DFT results

- hexagonal MgNH (P6/m), Mn on the Mg site, 6j site at (0.07, 0.43, 0): r2SCAN with HSE06 band edges transition level above valence band (+2/+1) 0.57 eV
- trigonal BaRhTeO6 (P312): DFT-r2SCAN rms displacement at 298 K (Ba, c) 0.079 Å, rms displacement at 298 K (Ba, perpendicular to c) 0.102 Å, rms displacement at 298 K (Rh, c) 0.080 Å, rms displacement at 298 K (Rh, perpendicular to c) 0.065 Å, rms displacement at 298 K (Te, c) 0.079 Å, rms displacement at 298 K (Te, perpendicular to c) 0.065 Å
- trigonal ZnS (P3m1), electrons: r2SCAN + SOC Seebeck coefficient at 300 K (doping 1e+18 per cm³) -288 μV/K, Seebeck coefficient at 300 K (doping 1e+19 per cm³) -116 μV/K, Seebeck coefficient at 300 K (doping 1e+20 per cm³) -30 μV/K
- monoclinic Bi2Te3 (C2/m): HSE06 + SOC undoped Seebeck coefficient (third, 900 K) 27 μV/K
- GaAlF6 (R-3), Ti on Al's site: r2SCAN with HSE06 band edges transition level below conduction band (0/-1) 0.27 eV
- SbI3/PbFI heterobilayer: HSE06 with a spin-orbit shift calculated lower sheet's gap 2.692 eV, calculated upper sheet's gap 2.416 eV
- orthorhombic Mn3Ni (Pmmn): r2SCAN + SOC magnetic anisotropy constant 0.19 MJ/m³, magnetic anisotropy energy 0.021 meV per magnetic atom
- rhombohedral V3MoO6 (R3): r2SCAN+U rms displacement along one axis at 0 K (V) 0.038 Å, rms displacement along one axis at 0 K (Mo) 0.032 Å, rms displacement along one axis at 0 K (O) 0.053 Å
- Mo2FePt (P4/mmm): DFT-r2SCAN field gradient Vzz (Mo) 0.42 ×10²¹ V/m², quadrupole coupling size (Mo) 0.223 MHz, highest NQR line (Mo) 0.067 MHz
- tetragonal FePt4 (I4/m): DFT-r2SCAN field gradient Vzz (Pt) -3.11 ×10²¹ V/m², field gradient's asymmetry (Pt) 0.79
- Cs2Cu2NpSe4 (C2/m): r2SCAN+rVV10 electrons per atom (filled shells, Cs 5p) 6.0, band centre from the valence band top (filled shells, Cs 5p) -9.26 eV, electrons per atom (filled shells, Cu 3d) 9.7, band centre from the valence band top (filled shells, Cu 3d) -2.04 eV, electrons per atom (filled shells, Np 6d) 2.3, electrons per atom (filled shells, Np 5f) 4.0
- Pb9TiO11 (P4): r2SCAN + SOC undoped Seebeck coefficient with scattering by density of states (900 K) -1050 μV/K